First-principles data

Calculations on the gas-phase protolysis TaCl5 + HBr → TaBrCl4 + HCl with transition-state theory with Eckart tunneling on PBE0-D3(BJ)//ωB97X-D3(BJ) (remark: the same calculation in ωB97M-V missed its lab check on rates) yield a log10 of the high-pressure-limit rate constant (cm³ molecule⁻¹ s⁻¹) at 100 °C of -14.5, a log10 of the high-pressure-limit rate constant (cm³ molecule⁻¹ s⁻¹) at 200 °C of -14.2, a log10 of the high-pressure-limit rate constant (cm³ molecule⁻¹ s⁻¹) at 300 °C of -14.0 and a log10 of the high-pressure-limit rate constant (cm³ molecule⁻¹ s⁻¹) at 400 °C of -13.8.
Calculations on the gas-phase protolysis Ti(CH3)2Cp2 + HI → Ti(CH3)2CpI + CpH with transition-state theory with Eckart tunneling on ωB97M-V//ωB97X-D3(BJ) (remark: this method missed its lab check on rates) yield a log10 of the high-pressure-limit rate constant (cm³ molecule⁻¹ s⁻¹) at 100 °C of -29.7, a log10 of the high-pressure-limit rate constant (cm³ molecule⁻¹ s⁻¹) at 200 °C of -26.2, a log10 of the high-pressure-limit rate constant (cm³ molecule⁻¹ s⁻¹) at 300 °C of -24.0 and a log10 of the high-pressure-limit rate constant (cm³ molecule⁻¹ s⁻¹) at 400 °C of -22.4.
With transition-state theory with Eckart tunneling on ωB97M-V//ωB97X-D3(BJ), we obtain for the abstraction RuCl₄(g) + CH₃(g) → RuCl₃(g) + CH₃Cl(g) (remark: not checked against measurements; a ground state's spin is unsure; needs a change of spin, so may be far slower; another path, which needs no crossing of spins, may set the rate; overstated, as the saddle lies below the reactants) a log10 of the second-order rate constant (cm^3 molecule^-1 s^-1) for the S = 3/2 pathway at 100 °C in the infinite-pressure limit of -9.2, a log10 of the second-order rate constant (cm^3 molecule^-1 s^-1) for the S = 3/2 pathway at 200 °C in the infinite-pressure limit of -9.3, a log10 of the second-order rate constant (cm^3 molecule^-1 s^-1) for the S = 3/2 pathway at 300 °C in the infinite-pressure limit of -9.5 and a log10 of the second-order rate constant (cm^3 molecule^-1 s^-1) for the S = 3/2 pathway at 400 °C in the infinite-pressure limit of -9.7.
With transition-state theory with Eckart tunneling on ωB97M-V//ωB97X-D3(BJ), we obtain for the homogeneous gas reaction in which SiHCl₃ and SnCl₄ swap ligands to yield SiCl₄ and SnHCl₃ (remark: not checked against measurements) a log10 of the high-pressure-limit rate constant (cm³ molecule⁻¹ s⁻¹) at 100 °C of -36.0, a log10 of the high-pressure-limit rate constant (cm³ molecule⁻¹ s⁻¹) at 200 °C of -31.6, a log10 of the high-pressure-limit rate constant (cm³ molecule⁻¹ s⁻¹) at 300 °C of -28.7 and a log10 of the high-pressure-limit rate constant (cm³ molecule⁻¹ s⁻¹) at 400 °C of -26.6.